[r2SCAN] amorphous In-Ga-O with In:Ga = 1:2, O atom (bonded to 1 In and 2 Ga; 3.11 Å from the defect) at an O vacancy holding one H (charge +1; as H on metal; the missing O was bonded to 1 In and 2 Ga; nearest metals Ga at 1.9 Å, Ga at 2.0 Å, In at 2.3 Å, In at 3.3 Å and Ga at 3.5 Å) (remark: not checked against measurements; a learned potential made the glass; without the cell's charged background, about 0.2 eV higher per unit of positive charge; with the core hole its sign may differ): initial-state O 1s core-level binding energy shift relative to the O average in the defect-free film = 0.26 eV, change in the atom's initial-state O 1s binding energy on introducing the defect = 0.06 eV
[r2SCAN] amorphous In-Ga-O with In:Ga = 1:1, O atom (bonded to 1 In and 2 Ga; 2.68 Å from the defect) at interstitial H (charge -1; as a hydroxyl; nearest metals Ga at 2.4 Å, In at 2.6 Å, Ga at 2.9 Å, Ga at 3.0 Å and Ga at 3.1 Å) (remark: not checked against measurements; a learned potential made the glass; metals trap two of the electrons, and in HSE06 such forms are almost never as stable as charge +1; includes a lasting rearrangement of the glass; without the cell's charged background, about 0.2 eV higher per unit of positive charge; with the core hole its sign may differ): initial-state O 1s core-level binding energy shift relative to the O average in the defect-free film = 0.20 eV, change in the atom's initial-state O 1s binding energy on introducing the defect = -0.25 eV